Simulation summary

Task: estimate the PBEsol result for As_Sn in hexagonal diamond Sn (P63/mmc) (25% As) (remark: doubtful).
Answer: DOS near E_F (about ±0.4 eV) 0.325 states/eV per atom

Q: What does revPBE give for the (010) orthorhombic ZnGeN2 surface (9.7 Å film) (remark: doubtful: it includes the strain energy of another functional's geometry)?
A: The surface energy is 1.5 J m⁻².

Q: What does SCAN give for V3Bi2 (R-3m)?
A: The DOS near E_F (about ±0.4 eV) is 0.824 states/eV per atom.

Task: estimate the PET-OMat-S (machine-learned potential) result for TiWC2 (R-3m).
Answer: cell volume per atom 10 Å³ per atom

Q: What does MACE-MPA-0 (machine-learned potential) give for MgScSe2I (I-4m2)?
A: The K_0 is 37 GPa.

Task: estimate the r²SCAN result for Ta2F (Fmmm).
Answer: DOS near E_F (about ±0.4 eV) 0.607 states/eV per atom

Task: estimate the SCAN result for the (100) ordered Hf0.5Ti0.5N surface (P4/nmm) (6.3 Å film).
Answer: DOS near E_F (about ±0.2 eV) 0.515 states/eV per atom

Q: What does PBEsol give for Ti_Zr in HfZrSi2S2 (P4mm) (1 in 4)?
A: The substitution energy E_sub is 0.9 eV.

Task: estimate the PET-OMat-S+D3(BJ) (machine-learned potential) result for the (0001) surface of Sc2O3 (P-3m1) (11.1 Å film).
Answer: surface energy 0.8 J m⁻²

Task: estimate the optB88-vdW result for a slab model of the (11-20) surface of YGa2 (about 8 Å thick, with Si for the outermost Ga) (remark: doubtful).
Answer: DOS near E_F (about ±0.2 eV) 0.450 states/eV per atom

Task: estimate the PBE+D3(BJ) result for a two-dimensional structure of ordered GaTe0.5Se0.5 (Cm) (2 layers) (remark: doubtful).
Answer: EA 3.9 eV

Task: estimate the PET-OMat-S+D3(BJ) (machine-learned potential) result for C substituting for N in Si2N2O (Cmc21) (1 in 16).
Answer: substitution energy E_sub 3.5 eV

Q: What does PBEsol give for the (100) TiSi surface (Cmmm) (9.0 Å film)?
A: The DOS near E_F (about ±0.2 eV) is 0.778 states/eV per atom.

Q: What does PBE give for Pt substituting for Pd in Pd (Fm-3m) (1 in 27) (remark: doubtful)?
A: The DOS near E_F (about ±0.4 eV) is 1.565 states/eV per atom.

Task: estimate the PBEsol result for AgRh (P4/mmm) (remark: doubtful: the cell and its end members may not have kept one structure).
Answer: alloy formation energy referenced to the Fm-3m phases of rhodium and silver 342.8 meV atom⁻¹

Q: What does PBE+D3(BJ) give for Sn substituting for Bi in In2SbBi (P4mm) (1 in 8)?
A: The cell parameter a is 4.889 Å, the unit cell dimension c is 4.730 Å, the average distance from the impurity site to the 4 nearest atoms is 3.132 Å and the relative change in mean atomic volume is -1.024 %.

Q: What does revTPSS give for the (010) surface of GaAl4Sb5 (Imm2) (10.9 Å film)?
A: The EA is 4.2 eV.

Task: estimate the r2SCAN+D3(BJ) result for CsKAgInCl6 (F-43m) (remark: doubtful: it includes the strain energy of another functional's geometry).
Answer: ΔE_f -1.7 eV atom⁻¹

Task: estimate the revPBE result for a sheet of As2Sb2SeS5 (remark: doubtful).
Answer: ionization energy 5.0 eV

Q: What does PBEsol give for the (111) β-MgPd3 surface (9.0 Å film)?
A: The average nearest-neighbor distance ⟨d_NN⟩ is 2.739 Å, the film thickness (nucleus to nucleus) is 6.775 Å and the minimum interatomic distance is 2.729 Å.

Task: estimate the HSE06@PBE result for the (11-20) ZrSiC2 surface (R3m) (9.9 Å film).
Answer: calculated direct band gap 1.632 eV

Task: estimate the HSE06+D3(BJ) result for a slab model of the (11-20) surface of ZnSiAsSb (about 8 Å thick (on the ordered crystal's own axes), with Bi for the outermost As).
Answer: ionization energy 4.7 eV

Task: estimate the HSE06@PBE result for the (0001) beta-Ge3N4 surface (4.7 Å film).
Answer: calculated bandgap energy 1.2 eV

Task: estimate the LDA result for a slab model of the (11-20) surface of InGaAlAs3 (about 8 Å thick (on the ordered crystal's own axes)).
Answer: cell parameter a 7.050 Å, b 9.999 Å, average nearest-neighbor distance ⟨d_NN⟩ 2.451 Å and distance between the outermost atomic planes 7.028 Å

Task: estimate the PBEsol result for In_Ag (next to 2 Ag, 2 Cu, 4 Ni and 4 Sn) in AgCuNiSn (Pm) (25% In).
Answer: DOS near E_F (about ±0.4 eV) 0.412 states/eV per atom

Task: estimate the PBE+D3(BJ) result for neutral H_i in cubic InP (F-43m) (32-atom cell, In-rich) (remark: doubtful: it includes the strain energy of another functional's geometry).
Answer: defect formation enthalpy ΔH_f 1.6 eV

Task: estimate the PBEsol result for the (100) β-Sn-type InSb surface (5.8 Å film).
Answer: surface energy 0.3 J m⁻²

Q: What does PBEsol give for NiCuSe2S2 (P2/m)?
A: The DOS near E_F (about ±0.2 eV) is 0.547 states/eV per atom.

Task: estimate the PET-OMat-S (machine-learned potential) result for the (001) CrB-type NiB surface (8.9 Å film).
Answer: surface energy 2.4 J m⁻²

Task: estimate the r2SCAN+D3(BJ) result for a two-dimensional structure of CdTeMoO6 (P-421m) (2 layers).
Answer: average nearest-neighbor distance ⟨d_NN⟩ 1.863 Å, distance between the outermost atomic planes 16.86 Å and mean interlayer distance 9.065 Å

Q: What does r²SCAN give for the (001) scheelite LuVO4 surface (8.2 Å film)?
A: The ionization energy is 7.8 eV.

Task: estimate the PBEsol+D3(BJ) result for a sheet of BeCl2 (P-3m1) (2 layers).
Answer: ionization energy 7.5 eV